Relaxed structures from a DFT study of these cases:
- dicarbonyl(cyclopentadienyl)cobalt adsorbed on a full inhibitor layer of aniline (bound by aniline → C6H6N* + ½ H2; 5.4 per nm²) on bare Cu(111)
- the reaction CoCp(CO)2 → Co(CO)2* + C5H5* (CoCp(CO)2 = dicarbonyl(cyclopentadienyl)cobalt) at a full inhibitor layer of aniline (bound by aniline → C6H6N* + ½ H2; 5.4 per nm²) on bare Cu(111)
- the reaction CoCp(CO)2 → Co(C5H5)(CO)* + CO* (CoCp(CO)2 = dicarbonyl(cyclopentadienyl)cobalt) at a full inhibitor layer of aniline (bound by aniline → C6H6N* + ½ H2; 5.4 per nm²) on bare Cu(111)
- the reaction [C6H6N]* + CoCp(CO)2 → C5H5* + [C6H6N]Co(CO)2 (CoCp(CO)2 = dicarbonyl(cyclopentadienyl)cobalt) at a full inhibitor layer of aniline (bound by aniline → C6H6N* + ½ H2; 5.4 per nm²) on bare Cu(111)
- dicarbonyl(cyclopentadienyl)cobalt adsorbed on a full inhibitor layer of aniline (bound by aniline → C6H6N* + ½ H2; 5.4 per nm²), less one molecule per cell, on bare Cu(111)
- the reaction CoCp(CO)2 → Co(C5H5)(CO)* + CO* (CoCp(CO)2 = dicarbonyl(cyclopentadienyl)cobalt) at a full inhibitor layer of aniline (bound by aniline → C6H6N* + ½ H2; 5.4 per nm²), less one molecule per cell, on bare Cu(111)
- the reaction [C6H6N]* + CoCp(CO)2 → C5H5* + [C6H6N]Co(CO)2 (CoCp(CO)2 = dicarbonyl(cyclopentadienyl)cobalt) at a full inhibitor layer of aniline (bound by aniline → C6H6N* + ½ H2; 5.4 per nm²), less one molecule per cell, on bare Cu(111)
- the reaction CoCp(CO)2 → Co(CO)2* + C5H5* (CoCp(CO)2 = dicarbonyl(cyclopentadienyl)cobalt) at a full inhibitor layer of aniline (bound by aniline → C6H6N* + ½ H2; 5.4 per nm²), less one molecule per cell, on bare Cu(111)

They can include metastable forms and reference structures, such as a clean host or a free molecule. Learned potentials proposed many of the starting structures, and made any amorphous part.

A slab (C42Cu108H42N7), relaxed in r2SCAN+rVV10 with the first 54 atoms held:
199
Lattice="13.0813 0 0 -6.5407 11.3288 0 0 0 27.5" pbc="T T F"
Cu 2.907 0 6
Cu 7.267 0 6
Cu 11.628 0 6
Cu 0.727 1.259 6
Cu 5.087 1.259 6
Cu 9.448 1.259 6
Cu -1.454 2.518 6
Cu 2.907 2.518 6
Cu 7.267 2.518 6
Cu 0.727 3.776 6
Cu 5.087 3.776 6
Cu 9.448 3.776 6
Cu -1.454 5.035 6
Cu 2.907 5.035 6
Cu 7.267 5.035 6
Cu -3.634 6.294 6
Cu 0.727 6.294 6
Cu 5.087 6.294 6
Cu -1.454 7.553 6
Cu 2.907 7.553 6
Cu 7.267 7.553 6
Cu -3.634 8.811 6
Cu 0.727 8.811 6
Cu 5.087 8.811 6
Cu -5.814 10.07 6
Cu -1.453 10.07 6
Cu 2.907 10.07 6
Cu 1.454 0 8.055
Cu 5.814 0 8.055
Cu 10.174 0 8.055
Cu -0.727 1.259 8.055
Cu 3.634 1.259 8.055
Cu 7.994 1.259 8.055
Cu 1.454 2.518 8.055
Cu 5.814 2.518 8.055
Cu 10.174 2.518 8.055
Cu -0.727 3.776 8.055
Cu 3.634 3.776 8.055
Cu 7.994 3.776 8.055
Cu -2.907 5.035 8.055
Cu 1.454 5.035 8.055
Cu 5.814 5.035 8.055
Cu -0.727 6.294 8.055
Cu 3.634 6.294 8.055
Cu 7.994 6.294 8.055
Cu -2.907 7.553 8.055
Cu 1.454 7.553 8.055
Cu 5.814 7.553 8.055
Cu -5.087 8.811 8.055
Cu -0.727 8.811 8.055
Cu 3.634 8.811 8.055
Cu -2.907 10.07 8.055
Cu 1.454 10.07 8.055
Cu 5.814 10.07 8.055
Cu 6.545 1.225 10.101
Cu 10.889 1.228 10.066
Cu 2.176 1.275 10.135
Cu 0.001 2.472 10.105
Cu 4.351 2.497 10.082
Cu 8.712 2.517 10.069
Cu 2.178 3.772 10.106
Cu 6.498 3.759 10.097
Cu 10.901 3.759 10.07
Cu 0.011 5.034 10.088
Cu 4.325 5.008 10.125
Cu 8.723 5.036 10.098
Cu -2.211 6.286 10.094
Cu 2.185 6.313 10.122
Cu 6.563 6.282 10.105
Cu 0.007 7.513 10.084
Cu 4.36 7.535 10.087
Cu -4.36 7.57 10.144
Cu -2.175 8.803 10.088
Cu 2.195 8.81 10.096
Cu 4.34 10.029 10.143
Cu -4.358 10.054 10.118
Cu -0.029 10.086 10.144
Cu -6.532 11.313 10.093
Cu -2.227 11.301 10.138
Cu 2.169 11.314 10.087
Cu 6.512 8.751 10.176
Cu 0.721 8.758 12.022
Cu 5.122 1.214 12.06
Cu 9.468 1.309 12.08
Cu 7.288 2.489 12.075
Cu 11.604 2.495 12.091
Cu 0.683 3.716 12.064
Cu 9.467 3.755 12.119
Cu 7.28 4.936 12.078
Cu -1.471 5.004 12.067
Cu 5.116 6.25 12.05
Cu -1.41 7.487 12.064
Cu 7.239 10.007 12.079
Cu 5.073 11.319 12.072
Cu 2.808 0.065 12.183
Cu 2.963 2.582 12.163
Cu 5.096 3.744 12.205
Cu 2.834 5.1 12.163
Cu -3.582 6.292 12.185
Cu 0.719 6.285 12.244
Cu 2.973 7.602 12.153
Cu -3.558 8.829 12.178
Cu -1.43 10.046 12.238
Cu 2.839 10.159 12.166
Cu 7.285 0.055 12.268
Cu 0.658 1.239 12.259
Cu 7.312 7.475 12.288
Cu 5.108 8.784 12.294
N 1.778 0.786 13.849
N 3.958 3.295 13.816
N -2.529 9.539 13.839
H -0.402 4.178 13.88
H 6.748 4.786 13.877
N 1.78 5.752 13.861
N 8.451 6.9 13.85
N 3.931 8.283 13.854
N 1.817 10.635 13.889
H 4.723 0.711 14.048
H 2.256 1.645 14.115
H 3.541 4.17 14.131
H -0.27 8.073 14.127
H 3.317 9.064 14.078
H -3.185 10.257 14.146
H 10.827 0.371 14.17
H 2.382 6.486 14.228
H 6.94 9.784 14.179
H 1.047 10.03 14.175
H 5.849 6.468 14.305
H -4.158 7.668 14.323
C 7.706 4.643 14.408
C 8.54 5.757 14.641
C 0.144 4.209 14.829
C 1.274 5.021 14.946
C 1.382 0.182 15.05
C 4.824 1.306 14.958
C 4.446 2.648 14.962
H 7.167 2.631 14.954
C -0.848 8.206 15.044
C -2.049 8.924 15.006
C 10.271 0.264 15.104
C 7.843 3.46 15.141
C 4.313 7.732 15.084
C -5.849 10.293 15.103
C 2.421 11.098 15.072
C 5.327 6.779 15.205
C 9.485 5.651 15.677
H -1.284 2.941 15.765
C -0.388 3.53 15.911
H -2.934 6.483 15.876
C 5.248 0.68 16.118
H -1.068 10.955 16.086
C 4.539 3.341 16.176
C 8.781 3.379 16.154
H 4.273 4.385 16.199
C 1.855 5.124 16.22
H 0.586 7.163 16.238
C -0.356 7.693 16.238
H 2.892 8.9 16.204
C -2.748 9.081 16.216
H -3.671 9.644 16.22
C 10.911 0.535 16.304
C 1.714 0.796 16.271
H 11.948 0.846 16.29
H 2.243 1.743 16.26
C 3.689 8.171 16.265
H 6.39 8.759 16.325
C 6.907 9.706 16.317
H 0.78 10.499 16.32
C 1.769 10.934 16.307
C 9.578 4.493 16.429
H 2.711 5.775 16.358
H 6.537 5.594 16.515
C 5.733 6.317 16.451
H 8.873 2.473 16.738
C 0.193 3.648 17.169
H 10.308 4.451 17.23
C 5.333 1.375 17.317
C 4.979 2.719 17.332
C 1.319 4.453 17.31
C -1.051 7.868 17.429
C -2.256 8.566 17.403
C 1.384 0.208 17.481
C 10.253 0.364 17.517
C 4.094 7.71 17.506
C -5.83 10.319 17.517
C 2.399 11.234 17.505
C 5.124 6.779 17.613
H -0.225 3.121 18.018
H 5.662 0.873 18.219
H 5.043 3.296 18.249
H 1.793 4.565 18.279
H -2.824 8.72 18.314
H 1.664 0.709 18.401
H -0.656 7.467 18.354
H 3.599 8.089 18.394
H 1.864 11.076 18.435
H 10.766 0.56 18.451
H 6.991 9.852 18.459
H 5.455 6.424 18.582

A slab (C49CoCu108H47N7O2, net moment 0.9 μB), relaxed in r2SCAN+rVV10 with the first 54 atoms held:
214
Lattice="13.0813 0 0 -6.5407 11.3288 0 0 0 30" pbc="T T F"
Cu 2.907 0 6
Cu 7.267 0 6
Cu 11.628 0 6
Cu 0.727 1.259 6
Cu 5.087 1.259 6
Cu 9.448 1.259 6
Cu -1.454 2.518 6
Cu 2.907 2.518 6
Cu 7.267 2.518 6
Cu 0.727 3.776 6
Cu 5.087 3.776 6
Cu 9.448 3.776 6
Cu -1.454 5.035 6
Cu 2.907 5.035 6
Cu 7.267 5.035 6
Cu -3.634 6.294 6
Cu 0.727 6.294 6
Cu 5.087 6.294 6
Cu -1.454 7.553 6
Cu 2.907 7.553 6
Cu 7.267 7.553 6
Cu -3.634 8.811 6
Cu 0.727 8.811 6
Cu 5.087 8.811 6
Cu -5.814 10.07 6
Cu -1.453 10.07 6
Cu 2.907 10.07 6
Cu 1.454 0 8.056
Cu 5.814 0 8.056
Cu 10.174 0 8.056
Cu -0.727 1.259 8.056
Cu 3.634 1.259 8.056
Cu 7.994 1.259 8.056
Cu 1.454 2.518 8.056
Cu 5.814 2.518 8.056
Cu 10.174 2.518 8.056
Cu -0.727 3.776 8.056
Cu 3.634 3.776 8.056
Cu 7.994 3.776 8.056
Cu -2.907 5.035 8.056
Cu 1.454 5.035 8.056
Cu 5.814 5.035 8.056
Cu -0.727 6.294 8.056
Cu 3.634 6.294 8.056
Cu 7.994 6.294 8.056
Cu -2.907 7.553 8.056
Cu 1.454 7.553 8.056
Cu 5.814 7.553 8.056
Cu -5.087 8.811 8.056
Cu -0.727 8.811 8.056
Cu 3.634 8.811 8.056
Cu -2.907 10.07 8.056
Cu 1.454 10.07 8.056
Cu 5.814 10.07 8.056
Cu 8.732 0.012 10.077
Cu 6.528 1.244 10.061
Cu 10.898 1.235 10.058
Cu 2.199 1.266 10.142
Cu 0.037 2.47 10.087
Cu 4.349 2.511 10.087
Cu 8.706 2.513 10.058
Cu 2.183 3.781 10.116
Cu 6.494 3.766 10.105
Cu 10.902 3.756 10.074
Cu -0.023 5.023 10.145
Cu 4.32 5.019 10.141
Cu 8.715 5.035 10.094
Cu 2.174 6.312 10.139
Cu 6.539 6.305 10.094
Cu -0.003 7.493 10.106
Cu 4.351 7.54 10.089
Cu -2.17 8.774 10.079
Cu 2.19 8.816 10.104
Cu -4.34 10.043 10.111
Cu -0.03 10.048 10.096
Cu 4.352 10.032 10.136
Cu -6.521 11.316 10.1
Cu -2.216 11.289 10.12
Cu -2.218 6.239 10.172
Cu 8.723 7.545 10.156
Cu 6.525 8.755 10.163
Cu 5.085 1.212 12.045
Cu -1.364 2.465 12.027
Cu 0.713 8.757 12.044
Cu 7.234 0.003 12.057
Cu 9.511 1.338 12.111
Cu 7.206 2.484 12.057
Cu 0.72 3.714 12.094
Cu 9.387 3.8 12.069
Cu 7.217 5.012 12.052
Cu 5.101 6.267 12.081
Cu -1.431 7.464 12.102
Cu -3.529 8.804 12.142
Cu 7.281 9.999 12.068
Cu 2.817 10.191 12.135
Cu 5.106 11.316 12.065
Cu 2.867 0.028 12.195
Cu 2.975 2.578 12.178
Cu 5.087 3.776 12.25
Cu 2.83 5.115 12.192
Cu 2.98 7.636 12.163
Cu -1.425 10.052 12.208
Cu 0.745 1.216 12.268
Cu -1.491 4.919 12.291
Cu 0.682 6.254 12.291
Cu 9.44 6.267 12.288
Cu 7.302 7.481 12.33
Cu 5.151 8.771 12.262
C 8.901 2.78 13.845
N 3.975 3.293 13.85
N 3.991 8.338 13.843
N 1.863 0.696 13.873
N 1.855 5.788 13.881
N 8.472 7.018 13.918
N -2.357 9.553 13.869
H 3.45 9.192 13.979
N 2.333 10.719 13.989
H 5 11.167 14.008
H 5.355 0.965 14.145
O 7.788 2.429 14.108
Co 10.595 3.176 14.059
H 3.471 4.134 14.128
H 2.31 6.676 14.091
H 7.098 9.641 14.114
H -3.151 10.134 14.135
H 2.373 1.528 14.166
H 7.064 4.733 14.218
H -4.111 7.862 14.197
H 0.224 8.783 14.173
H 0.83 3.323 14.446
H 1.426 10.479 14.385
C 10.909 0.562 14.543
C -1.801 4.741 14.489
H 5.185 6.019 14.603
C 9.558 0.203 14.822
C 4.41 2.693 15.043
C 1.518 0.015 15.053
C 5.109 1.485 15.076
H -0.501 1.792 15.06
C 7.596 5.06 15.114
C 1.525 5.241 15.133
O -1.591 5.715 15.085
C 8.309 6.256 15.084
C 4.298 7.903 15.14
C -0.32 8.939 15.109
C -1.679 9.269 15.061
C -5.69 10.115 15.058
C 11.515 1.653 15.179
C 1.003 3.958 15.315
C 4.903 6.68 15.423
C 8.992 0.737 16.005
C 10.75 2.417 16.095
H 3.509 9.693 16.053
H 6.98 3.356 16.244
H 2.241 6.969 16.166
H 6.631 8.482 16.207
C 3.95 8.725 16.233
C 7.102 9.453 16.243
C 1.881 0.557 16.297
C 5.516 0.931 16.277
H 2.436 1.485 16.327
C 4.117 3.307 16.272
H 3.563 4.236 16.28
C 7.526 4.291 16.266
C 1.773 6.005 16.282
C 8.915 6.673 16.278
H -3.574 7.576 16.277
H 1.418 8.679 16.321
C 0.35 8.846 16.32
C -2.343 9.416 16.29
H -3.389 9.688 16.286
H -0.494 11.319 16.271
H 8.056 0.332 16.368
C 9.56 1.826 16.603
C 0.711 3.497 16.594
H 0.323 2.499 16.731
H 11.22 3.204 16.671
C 5.141 6.303 16.738
H 5.617 5.357 16.934
C 8.127 4.72 17.441
C 8.82 5.927 17.438
C 5.234 1.554 17.488
H 9.091 2.264 17.472
C 4.525 2.749 17.473
C 1.475 5.547 17.55
C 4.175 8.332 17.541
C -0.323 8.997 17.528
C -1.686 9.262 17.498
C -5.647 10.021 17.469
C -4.989 11.247 17.483
C 0.93 4.282 17.718
C 4.778 7.11 17.806
H 4.889 11.126 18.209
H 8.052 4.125 18.345
H 9.313 6.282 18.336
H 1.841 0.377 18.423
H 5.555 1.102 18.42
H 4.281 3.26 18.398
H 1.685 6.181 18.404
H 3.89 8.993 18.352
H -2.245 9.39 18.419
H 7.197 9.502 18.389
H 0.211 8.912 18.467
H 0.694 3.904 18.705
H 4.969 6.789 18.823
C 10.882 0.442 18.884
H 2.359 10.709 19.102
H -0.753 2.08 19.256
C 9.527 0.22 19.363
C 11.354 1.648 19.428
C 9.195 1.27 20.167
C 10.338 2.176 20.215
H 8.259 1.421 20.686
H 10.376 3.099 20.777

A slab (C41Cu108H41N6), relaxed in r2SCAN+rVV10 with the first 54 atoms held:
196
Lattice="13.0813 0 0 -6.5407 11.3288 0 0 0 30" pbc="T T F"
Cu 2.907 0 6
Cu 7.267 0 6
Cu 11.628 0 6
Cu 0.727 1.259 6
Cu 5.087 1.259 6
Cu 9.448 1.259 6
Cu -1.454 2.518 6
Cu 2.907 2.518 6
Cu 7.267 2.518 6
Cu 0.727 3.776 6
Cu 5.087 3.776 6
Cu 9.448 3.776 6
Cu -1.454 5.035 6
Cu 2.907 5.035 6
Cu 7.267 5.035 6
Cu -3.634 6.294 6
Cu 0.727 6.294 6
Cu 5.087 6.294 6
Cu -1.454 7.553 6
Cu 2.907 7.553 6
Cu 7.267 7.553 6
Cu -3.634 8.811 6
Cu 0.727 8.811 6
Cu 5.087 8.811 6
Cu -5.814 10.07 6
Cu -1.453 10.07 6
Cu 2.907 10.07 6
Cu 1.454 0 8.056
Cu 5.814 0 8.056
Cu 10.174 0 8.056
Cu -0.727 1.259 8.056
Cu 3.634 1.259 8.056
Cu 7.994 1.259 8.056
Cu 1.454 2.518 8.056
Cu 5.814 2.518 8.056
Cu 10.174 2.518 8.056
Cu -0.727 3.776 8.056
Cu 3.634 3.776 8.056
Cu 7.994 3.776 8.056
Cu -2.907 5.035 8.056
Cu 1.454 5.035 8.056
Cu 5.814 5.035 8.056
Cu -0.727 6.294 8.056
Cu 3.634 6.294 8.056
Cu 7.994 6.294 8.056
Cu -2.907 7.553 8.056
Cu 1.454 7.553 8.056
Cu 5.814 7.553 8.056
Cu -5.087 8.811 8.056
Cu -0.727 8.811 8.056
Cu 3.634 8.811 8.056
Cu -2.907 10.07 8.056
Cu 1.454 10.07 8.056
Cu 5.814 10.07 8.056
Cu 8.684 0 10.069
Cu 6.533 1.206 10.101
Cu 10.917 1.236 10.116
Cu 2.163 1.298 10.116
Cu -0.023 2.496 10.119
Cu 4.34 2.496 10.102
Cu 8.714 2.512 10.062
Cu 6.484 3.746 10.093
Cu 10.908 3.744 10.089
Cu 2.186 3.773 10.146
Cu 4.321 5 10.137
Cu 8.721 5.033 10.079
Cu 0.01 5.053 10.107
Cu -2.223 6.281 10.097
Cu 2.187 6.303 10.141
Cu 6.547 6.284 10.086
Cu 4.366 7.537 10.072
Cu -2.19 8.79 10.092
Cu 2.174 8.789 10.079
Cu -4.37 10.04 10.085
Cu -0.028 10.033 10.149
Cu 4.389 10.044 10.083
Cu -6.539 11.326 10.113
Cu -2.182 11.294 10.077
Cu 0.03 7.537 10.152
Cu 8.72 7.551 10.167
Cu 6.535 8.755 10.182
Cu 2.872 0.045 12.014
Cu 7.243 4.946 12.028
Cu 2.896 10.14 11.972
Cu 5.09 1.201 12.068
Cu 9.423 1.265 12.078
Cu 7.272 2.453 12.064
Cu 0.691 3.764 12.085
Cu 9.426 3.755 12.064
Cu -1.475 5.028 12.075
Cu 5.112 6.226 12.057
Cu -1.432 7.497 12.057
Cu 3.02 7.622 12.113
Cu -5.796 10.04 12.107
Cu 5.075 11.272 12.15
Cu 0.754 1.262 12.196
Cu 11.585 2.555 12.205
Cu 5.098 3.714 12.239
Cu 2.835 5.119 12.22
Cu 9.446 6.247 12.239
Cu -3.626 8.82 12.199
Cu 0.791 8.795 12.207
Cu 5.146 8.768 12.23
Cu -1.541 10.029 12.182
Cu 2.929 2.521 12.286
Cu 0.704 6.275 12.324
Cu 7.273 7.451 12.312
Cu 0.683 11.3 12.264
N 3.909 8.452 13.799
N 0.575 10.069 13.839
N 3.976 3.294 13.855
H 7.296 4.246 13.856
N 1.983 6.012 13.897
N 8.378 6.762 13.889
N -2.705 9.483 13.878
H 2.43 6.918 14.037
H 3.311 9.247 14.02
H 3.552 4.181 14.123
H -1.518 7.046 14.053
H -0.303 9.6 14.061
H 5.046 0.819 14.205
H -3.134 10.357 14.175
C 12.732 0.12 14.294
C 11.325 0.301 14.253
C 0.27 1.403 14.305
C 11.057 1.708 14.273
C -0.791 2.386 14.302
H 5.176 6.12 14.32
H -4.327 7.624 14.274
H 8.478 0.914 14.497
H 10.106 2.176 14.489
H -0.692 3.43 14.545
H 1.27 3.58 14.51
H 6.688 10.503 14.488
H 4.058 10.881 14.496
H 1.289 1.579 14.629
C 7.759 4.559 14.8
C 8.269 5.854 14.948
C -1.711 7.539 15.012
C 4.466 8.035 15.023
C -2.343 8.79 15.042
C 4.921 1.406 15.12
C 4.38 2.692 15.056
C 1.166 10.347 15.085
C 1.735 5.52 15.183
C 5.089 6.795 15.176
C 8.392 0.21 15.321
C 1.311 4.212 15.387
H 7.274 2.68 15.698
C 7.717 3.657 15.851
H 0.419 8.562 16.012
H -0.878 5.902 16.106
H 3.848 9.808 16.086
H 3.838 4.404 16.241
C 8.678 6.224 16.237
C -1.35 6.875 16.173
H 2.334 7.322 16.204
C 4.354 8.855 16.157
C 0.963 9.482 16.171
C 5.324 0.863 16.333
C 4.249 3.404 16.26
C 1.956 6.316 16.32
C -2.624 9.334 16.309
C 5.56 6.388 16.415
H -4.075 7.24 16.41
H -3.137 10.287 16.372
H -0.793 11.201 16.359
H 6.011 5.412 16.514
C 8.865 0.528 16.588
H 9.388 1.465 16.739
C 1.037 3.722 16.656
H 0.705 2.697 16.775
C 8.186 4.026 17.108
C 8.651 5.324 17.289
C -1.585 7.454 17.416
C 4.834 8.447 17.391
C 1.406 9.815 17.44
C 5.189 1.579 17.516
C 4.648 2.858 17.467
C 5.44 7.206 17.531
C -2.23 8.685 17.471
C 1.708 5.822 17.589
C 2.095 11.005 17.661
C 1.222 4.53 17.772
H 8.142 3.325 17.933
H 4.718 9.107 18.244
H 8.99 5.653 18.266
H -1.286 6.939 18.32
H 1.216 9.13 18.259
H 4.538 3.448 18.37
H 1.897 6.461 18.445
H -2.443 9.147 18.428
H 5.512 1.141 18.454
H 5.818 6.873 18.49
H 2.446 11.266 18.652
H 1.023 4.148 18.765

A molecule (C8CoH6NO2), relaxed in r2SCAN+rVV10:
18
C8CoH6NO2
N -0.714 1.014 -1.639
C -0.119 -0.071 -1.071
C -0.936 -0.689 -0.069
C -0.391 -1.697 0.76
C 0.906 -2.1 0.587
C 1.704 -1.514 -0.422
C 1.224 -0.514 -1.225
H -0.092 1.547 -2.239
H -2.016 -0.561 -0.139
H -1.021 -2.169 1.504
H 1.323 -2.881 1.209
H 2.725 -1.853 -0.549
H 1.849 -0.049 -1.978
Co -0.901 1.415 0.191
C -0.992 1.383 1.91
O -1.015 1.35 3.059
C -0.808 3.123 0.082
O -0.725 4.267 0.027
